DFT results

[harmonic transition-state theory on rev-vdW-DF2] reaction Hf(N(CH3)2)2(NH3)(Cp)* → Hf(HN(CH3)2)(N(CH3)2)(NH2)(Cp)* on Hf/N-terminated HfN(100) (remark: this method missed its lab check on barriers; a much lower path may exist; further bonds break past the saddle): lg(k_fwd/s⁻¹) at 200 °C = 0.9, lg(k_fwd/s⁻¹) at 300 °C = 3.0, lg(k_fwd/s⁻¹) at 400 °C = 4.5, lg(k_rev/s⁻¹) at 300 °C = -2.5
[harmonic transition-state theory on RPBE//rev-vdW-DF2] reaction Ru(Me-amd)2(CO)2* → Ru(CH3NC(CH3)NCH2)(Me-amd)(CO)2* + H* on Ru(10-15) precovered with 5.9 O per nm², 1.69 nm² cell, Me-amd: N,N'-dimethylacetamidinate (remark: the layer rearranges into a higher form than its reference, and a lower one may exist; the search may have missed a lower arrangement of the layer; may be too fast, as any rise to the separated fragments isn't counted; the reactant is unbound in this method, so this means little): lg(k_fwd/s⁻¹) at 200 °C = 3.5, lg(k_fwd/s⁻¹) at 300 °C = 5.1, lg(k_fwd/s⁻¹) at 400 °C = 6.3
[harmonic transition-state theory on RPBE//rev-vdW-DF2] CH₃NC(CH₃)NCH₂* → CH₃NC(CH₃)N* + CH₂* step on the Ni/Si-terminated NiSi(010) slab (bulk axes ordered b < a < c): lg(k_fwd/s⁻¹) at 200 °C = 1.1, lg(k_fwd/s⁻¹) at 300 °C = 3.4, lg(k_fwd/s⁻¹) at 400 °C = 5.0, common logarithm of the rate constant of the back reaction in s⁻¹ per site, at 300 °C and unit coverages = 0.2, log10 of the reaction probability per gas-surface collision at 300 °C = 0.0
[harmonic transition-state theory on rev-vdW-DF2] surface reaction Al(CH₃)₃Cl* → Al(CH₃)₃* + Cl* over θ-CuAl₂(101) (Al/Cu termination) (remark: this method missed its lab check on barriers; only an estimate, as no saddle converged): lg(k_fwd/s⁻¹) at 200 °C = 11.7, lg(k_fwd/s⁻¹) at 300 °C = 12.0, lg(k_fwd/s⁻¹) at 400 °C = 12.2, common logarithm of the rate constant of the back reaction in s⁻¹ per site, at 300 °C and unit coverages = 9.9
[harmonic transition-state theory on RPBE//rev-vdW-DF2] reaction Ni(PF3)* → Ni* + PF3* on Ni-terminated δ-Ni2Si(100) (axes b < a < c) precovered with 1.9 PF3 per nm², 1.05 nm² cell: lg(k_fwd/s⁻¹) at 200 °C = 1.9, lg(k_fwd/s⁻¹) at 300 °C = 3.8, lg(k_fwd/s⁻¹) at 400 °C = 5.1, common logarithm of the rate constant of the back reaction in s⁻¹ per site, at 300 °C and unit coverages = 4.8
[harmonic transition-state theory on optB88-vdW//rev-vdW-DF2] HCOOH* → CHOH* + O* on Rh(211) at a MeCp precoverage of 1.7 nm⁻², 1.78 nm² cell (remark: the same calculation in rev-vdW-DF2 missed its lab check on clean surfaces' barriers; the layer has a lower arrangement that the search missed): lg(k_fwd/s⁻¹) at 200 °C = 3.1, lg(k_fwd/s⁻¹) at 300 °C = 4.6, lg(k_fwd/s⁻¹) at 400 °C = 5.7, common logarithm of the rate constant of the back reaction in s⁻¹ per site, at 300 °C and unit coverages = 3.7
[harmonic transition-state theory on r2SCAN+rVV10//rev-vdW-DF2] dissociation of adsorbed CHOH into HCO* and H* on Si-terminated Mo₅Si₃(110) (remark: the same calculation in rev-vdW-DF2 missed its lab check on barriers): lg(k_fwd/s⁻¹) at 200 °C = 5.8, lg(k_fwd/s⁻¹) at 300 °C = 7.1, lg(k_fwd/s⁻¹) at 400 °C = 8.0, common logarithm of the rate constant of the back reaction in s⁻¹ per site, at 300 °C and unit coverages = -0.5
[harmonic transition-state theory on rev-vdW-DF2] reaction Al(CH₃O)I₂* → AlI₂* + CH₃O* on Al-terminated D0₂₃-ZrAl₃(110) (remark: this method missed its lab check on barriers): lg(k_fwd/s⁻¹) at 200 °C = 5.3, lg(k_fwd/s⁻¹) at 300 °C = 6.6, lg(k_fwd/s⁻¹) at 400 °C = 7.6, common logarithm of the rate constant of the back reaction in s⁻¹ per site, at 300 °C and unit coverages = 8.6, log10 of the reaction probability per gas-surface collision at 300 °C = 0.0
[harmonic transition-state theory on RPBE//rev-vdW-DF2] reaction Ir(hfac)(CO)* → Ir(hfac)* + CO* on Ir(100), hfac: hexafluoroacetylacetonate (remark: a bond is so stretched that an adsorbate may be little more than its pieces; the barrier may be far too high, as the path may not begin at the reactant's lowest pose): lg(k_fwd/s⁻¹) at 200 °C = 8.1, lg(k_fwd/s⁻¹) at 300 °C = 8.9, lg(k_fwd/s⁻¹) at 400 °C = 9.4
[harmonic transition-state theory on optB88-vdW//rev-vdW-DF2] elementary step COOH* → CO₂* + H* at the Al/Ru-terminated (110) surface of RuAl (remark: the same calculation in rev-vdW-DF2 missed its lab check on barriers): lg(k_fwd/s⁻¹) at 200 °C = 4.7, lg(k_fwd/s⁻¹) at 300 °C = 6.2, lg(k_fwd/s⁻¹) at 400 °C = 7.3, common logarithm of the rate constant of the back reaction in s⁻¹ per site, at 300 °C and unit coverages = 2.2
[harmonic transition-state theory on optB88-vdW//rev-vdW-DF2] splitting of surface-bound AlCl₃ into surface-bound AlCl₂ and Cl on the Al/Ni-terminated (110) face of NiAl already carrying 8.5 CO adsorbates per square nanometer, 0.94 nm² cell (remark: the same calculation in rev-vdW-DF2 missed its lab check on clean surfaces' barriers; the barrier may be too high, as the path starts above the reactants' lowest state; the saddle has no imaginary mode on a rigid slab; may be too fast, as any rise to the separated fragments isn't counted): lg(k_fwd/s⁻¹) at 200 °C = 7.4, lg(k_fwd/s⁻¹) at 300 °C = 8.2, lg(k_fwd/s⁻¹) at 400 °C = 8.8
[harmonic transition-state theory on rev-vdW-DF2] reaction Co(tmeda)Cl2* → Co(CH3N(CH3)CH2CHN(CH3)CH3)Cl2* + H* on Co/Si-terminated CoSi2(110), tmeda: tetramethylethylenediamine (remark: this method missed its lab check on barriers; a much lower path may exist; further bonds break past the saddle): lg(k_fwd/s⁻¹) at 200 °C = 5.1, lg(k_fwd/s⁻¹) at 300 °C = 6.9, lg(k_fwd/s⁻¹) at 400 °C = 8.1, common logarithm of the rate constant of the back reaction in s⁻¹ per site, at 300 °C and unit coverages = 6.6, log10 of the reaction probability per gas-surface collision at 300 °C = 0.0
[harmonic transition-state theory on RPBE//rev-vdW-DF2] the reaction Mo(CH2CHCH2)Cp(CO)2* + H* → Mo(CH2CHCH2)(CO)2* + CpH* on Mo(110) precovered with 11.4 H per nm², 1.75 nm² cell (remark: an adsorbed state may be short-lived; the barrier may be too high, as the path starts above the reactants' lowest state; only an estimate, as no saddle converged; may be too fast, as any rise to the separated fragments isn't counted): log10 of the forward reaction rate per site in s⁻¹ at unit coverages and 200 °C = -12.2, log10 of the forward reaction rate per site in s⁻¹ at unit coverages and 300 °C = -7.5, log10 of the forward reaction rate per site in s⁻¹ at unit coverages and 400 °C = -4.2
[harmonic transition-state theory on rev-vdW-DF2] dissociation of adsorbed SiFCH₃ into adsorbed CH₃ and SiF on the (110) surface of tetragonal MoSi₂, Mo/Si-terminated (remark: this method missed its lab check on barriers): lg(k_fwd/s⁻¹) at 200 °C = 4.6, lg(k_fwd/s⁻¹) at 300 °C = 5.8, lg(k_fwd/s⁻¹) at 400 °C = 6.7, common logarithm of the rate constant of the back reaction in s⁻¹ per site, at 300 °C and unit coverages = 9.9
[harmonic transition-state theory on RPBE//rev-vdW-DF2] SiClI* dissociation into SiI* + Cl* on ScSi(010) (Sc/Si termination, c < a < b setting) (remark: the saddle is mainly another motion than the bond's breaking): lg(k_fwd/s⁻¹) at 200 °C = 11.8, lg(k_fwd/s⁻¹) at 300 °C = 11.9, lg(k_fwd/s⁻¹) at 400 °C = 11.9, common logarithm of the rate constant of the back reaction in s⁻¹ per site, at 300 °C and unit coverages = -1.1
[harmonic transition-state theory on optB88-vdW//rev-vdW-DF2] elementary step CF₂* + * → CF* + F* on Pt(111) (remark: the same calculation in rev-vdW-DF2 missed its lab check on barriers): lg(k_fwd/s⁻¹) at 200 °C = 5.1, lg(k_fwd/s⁻¹) at 300 °C = 6.5, lg(k_fwd/s⁻¹) at 400 °C = 7.5, common logarithm of the rate constant of the back reaction in s⁻¹ per site, at 300 °C and unit coverages = 6.2